* first-order saddle point on the gas-phase ligand-exchange pathway from TiF₄ + BBr₃ to TiBrF₃ + BBr₂F, S = 0 pathway: ωB97X-D3(BJ) Ti-F distance (breaking bond) 1.84 Å, Ti-F Mayer bond order (breaking bond) 0.67, B-Br distance (breaking bond) 1.98 Å, B-Br Mayer bond order (breaking bond) 1.06, Ti-Br distance (forming bond) 2.87 Å, Ti-Br Mayer bond order (forming bond) 0.35
* first-order saddle point on the gas-phase ligand-exchange pathway from TiF₄ + In(CH₃)₃ to Ti(CH₃)F₃ + In(CH₃)₂F, S = 0 pathway: ωB97X-D3(BJ) Ti-F distance (breaking bond) 1.92 Å, Ti-F Mayer bond order (breaking bond) 0.57, In-C distance (breaking bond) 2.38 Å, In-C Mayer bond order (breaking bond) 0.36, Ti-C distance (forming bond) 2.32 Å, Ti-C Mayer bond order (forming bond) 0.69